According to transition-state theory on rev-vdW-DF2//r²SCAN+rVV10, the reaction [CH3O3S]* + HfCp(NMe2)3 → NMe2* + [CH3O3S]Hf(C5H5)(NMe2)2* (HfCp(NMe2)3 = (cyclopentadienyl)tris(dimethylamido)hafnium) at a full inhibitor layer of methanesulfonic acid (bound by MeSO3H + OH* → CH3SO3* + H2O; 4.2 per nm²) on amorphous HfO₂ with 6.7 OH/nm² (1.19 nm² surface unit cell, gas-phase pressure of 10 Pa) (remark: not checked against measurements; from a constrained structure, not a true saddle; in the adsorbed product the ligand only bridges to the surface; one patch of a glass that a learned potential made; other bonds change too; the product can fall back, so it assumes a further step that takes 1 s; with estimated vibrations) has a log10 of the site-normalized net reaction rate in s⁻¹ at 150 °C, with competing channels neglected of -24.1, a log10 of the site-normalized net reaction rate in s⁻¹ at 250 °C, with competing channels neglected of -21.0 and a log10 of the site-normalized net reaction rate in s⁻¹ at 350 °C, with competing channels neglected of -20.3.

At the transition-state theory on r²SCAN+rVV10 level, the reaction Ru(tmm)(CO)3 → C7H5O3Ru* + H* (by C-H scission; Ru(tmm)(CO)3 = tricarbonyl(trimethylenemethane)ruthenium) at a full inhibitor layer of (dimethylamino)trimethylsilane (bound by SiMe3(NMe2) → SiC5H14N* + ½ H2; 2.0 per nm²), less one molecule per cell, on clean W(110) (1.48 nm² surface unit cell, gas-phase pressure of 10 Pa) (remark: not checked against measurements; with estimated vibrations) shows a log10 of the site-normalized net reaction rate in s⁻¹ at 150 °C, with competing channels neglected of 4.2, a log10 of the site-normalized net reaction rate in s⁻¹ at 250 °C, with competing channels neglected of 4.2 and a log10 of the site-normalized net reaction rate in s⁻¹ at 350 °C, with competing channels neglected of 4.1.

At the transition-state theory on rev-vdW-DF2//r²SCAN+rVV10 level, the reaction Mo(CO)6 → Mo(CO)5* + CO* at a full inhibitor layer of aniline (bound by aniline → C6H6N* + ½ H2; 2.6 per nm²) on clean Mo(110) (1.54 nm² surface unit cell, gas-phase pressure of 10 Pa) (remark: not checked against measurements; with estimated vibrations) shows a log10 of the site-normalized net reaction rate in s⁻¹ at 150 °C, with competing channels neglected of -15.1, a log10 of the site-normalized net reaction rate in s⁻¹ at 250 °C, with competing channels neglected of -12.9 and a log10 of the site-normalized net reaction rate in s⁻¹ at 350 °C, with competing channels neglected of -11.5.

According to transition-state theory on rev-vdW-DF2//r²SCAN+rVV10, the reaction O-H* + HfCl4 → O-HfCl3* + HCl on amorphous Al₂O₃ with 7.2 OH/nm² (1.11 nm² surface unit cell, gas-phase pressure of 10 Pa) (remark: this method missed its lab check on sticking probabilities; includes a surface proton's move; one patch of a glass that a learned potential made; other bonds change too; the saddle may be that of another motion; the slab has a lower form) has a log10 of the site-normalized net reaction rate in s⁻¹ at 150 °C, with competing channels neglected of 4.1, a log10 of the site-normalized net reaction rate in s⁻¹ at 250 °C, with competing channels neglected of 4.1, a log10 of the site-normalized net reaction rate in s⁻¹ at 350 °C, with competing channels neglected of 4.1 and a log10 of the site-normalized net reaction rate in s⁻¹ at 450 °C, with competing channels neglected of 4.0.

According to transition-state theory on r²SCAN+rVV10, the reaction O-H* + HfCl4 → O-HfCl3* + HCl on β-Si₃N₄(0001) surface with OH and NH densities of 6.0 and 6.0 nm⁻², respectively (1.50 nm² surface unit cell, gas-phase pressure of 10 Pa) (remark: this method missed its lab check on sticking probabilities; a lower path may exist; includes a surface proton's move; the slab has a lower form) has a log10 of the site-normalized net reaction rate in s⁻¹ at 150 °C, with competing channels neglected of -6.3, a log10 of the site-normalized net reaction rate in s⁻¹ at 250 °C, with competing channels neglected of -2.9, a log10 of the site-normalized net reaction rate in s⁻¹ at 350 °C, with competing channels neglected of -2.2 and a log10 of the site-normalized net reaction rate in s⁻¹ at 450 °C, with competing channels neglected of -2.0.

At the transition-state theory on ωB97M-V//r²SCAN+rVV10 level, the reaction O-H* + Mo(cht)(CO)3 → O-Mo(CO)3(cht·H)* (Mo(cht)(CO)3 = tricarbonyl(cycloheptatriene)molybdenum) on methylated a-SiO₂ representing SiOCH, with surface densities of 2.8 nm⁻² for Si-CH₃ and 1.4 nm⁻² for OH (1.45 nm² surface unit cell, gas-phase pressure of 10 Pa) (remark: r2SCAN+rVV10 missed its lab check on sticking probabilities; a lower path may exist; a structure isn't fully relaxed; one patch of a glass that a learned potential made; the product can fall back, so it assumes a further step that takes 1 s; the slab may have a lower form) shows a log10 of the site-normalized net reaction rate in s⁻¹ at 150 °C, with competing channels neglected of -6.8, a log10 of the site-normalized net reaction rate in s⁻¹ at 250 °C, with competing channels neglected of -8.4, a log10 of the site-normalized net reaction rate in s⁻¹ at 350 °C, with competing channels neglected of -9.4 and a log10 of the site-normalized net reaction rate in s⁻¹ at 450 °C, with competing channels neglected of -10.2.

At the transition-state theory on r²SCAN+rVV10 level, the reaction [C4H9S]* + Zr(NMe2)4 → NMe2* + [C4H9S]Zr(NMe2)3 (Zr(NMe2)4 = tetrakis(dimethylamido)zirconium) at a full inhibitor layer of butanethiol (bound by BuSH → C4H9S* + ½ H2; 5.6 per nm²) on TiN(100) (clean surface) (1.78 nm² surface unit cell, gas-phase pressure of 10 Pa) (remark: not checked against measurements; from a constrained structure, not a true saddle; the final products' energy is unknown; the reference layer relaxed to a lower form; with estimated vibrations) shows a log10 of the site-normalized net reaction rate in s⁻¹ at 150 °C, with competing channels neglected of -74.4, a log10 of the site-normalized net reaction rate in s⁻¹ at 250 °C, with competing channels neglected of -61.7 and a log10 of the site-normalized net reaction rate in s⁻¹ at 350 °C, with competing channels neglected of -53.0.

According to transition-state theory on optB88-vdW//r²SCAN+rVV10, the reaction [C6H6N]* + Hf(NMe2)4 → NMe2* + [C6H6N]Hf(NMe2)3 (Hf(NMe2)4 = tetrakis(dimethylamido)hafnium) at a full inhibitor layer of aniline (bound by aniline + OH* → C6H6N* + H2O; 4.3 per nm²), less one molecule per cell, on amorphous InGaZnO4 with 6.9 OH per nm² (1.16 nm² cell, gas at 10 Pa) (remark: not checked against measurements; may be too low, as electrons probably enter the slab's coarsely sampled conduction band; one patch of a glass that a learned potential made; the slab has a lower form; with estimated vibrations) has a log10 of the site-normalized net reaction rate in s⁻¹ at 150 °C, with competing channels neglected of -23.4, a log10 of the site-normalized net reaction rate in s⁻¹ at 250 °C, with competing channels neglected of -20.1 and a log10 of the site-normalized net reaction rate in s⁻¹ at 350 °C, with competing channels neglected of -17.9.